First-principles data

S-doped wurtzite Zn0.67Mg0.33O (8.33% anion substitution), fully relaxed, single Zn32Mg16O44S4 SQS | DFT (PBEsol) (remark: not checked against measurements) | ε_11^S (static, ⊥ c): 8.27 | clamped static relative permittivity along the c axis: 9.41
wurtzite ZnO with 16.7% Li and 16.7% Ga on the cation sublattice, fully relaxed, single Zn32Li8Ga8O48 SQS | DFT (PBEsol) (remark: not checked against measurements) | ε_11^S (static, ⊥ c): 9.79 | clamped static relative permittivity along the c axis: 10.55
wurtzite Zn0.67Mg0.33O with Ge on 4.17% of the cation sites and compensating vacancies on 4.17% of the cation sites, stress-free, one quasi-random Zn28Mg16Ge2O48 cell | DFT-LDA (remark: not checked against measurements) | ε_11^S (static, ⊥ c): 7.78 | clamped static relative permittivity along the c axis: 9.11
wz-AlN with a cation-site Fe concentration of 8.33%, fully relaxed, single Al44Fe4N48 SQS | DFT (PBEsol) (remark: the gap is narrow, which makes responses unsure) | ε_11^S (static, ⊥ c): 8.96 | clamped static relative permittivity along the c axis: 10.68